- monoclinic SrCa7Nb16O32 (No. 8): r2SCANh calculated bandgap 2.04 eV
- trigonal Sr7YBi16O48 (No. 162): HSE06 hybrid DFT net magnetization 0.00 μB per atom